HfBeB (space group Pmmm); linear response in PBEsol; dimensionless e-ph coupling constant: 0.46